1. gallium aluminum antimonide (Ga3AlSb4) (space group P-4m2, no. 115): r2SCAN meta-GGA elastic Debye temperature 276.1 K
2. NbMo2N3 (space group P63/mmc): PET-MAD-S 1.6 (machine-learned potential) elastic Debye temperature 690.8 K